Calculated properties

Task: estimate the r2SCAN result for Y₂RhAl₈ (space group P4/mmm, No. 123).
Answer: G 72.4 GPa, Young's modulus E 173 GPa, transverse contraction ratio 0.19, ρ 4.08 g cm⁻³, bulk modulus −V(∂P/∂V) 93.4 GPa and universal anisotropy 0.03

Task: estimate the r2SCAN result for RbLiSi2O5 (space group P21).
Answer: energy above the ground-state hull 0.0 meV per atom, E_coh per atom 5.68 eV per atom and ρ 3.11 g cm⁻³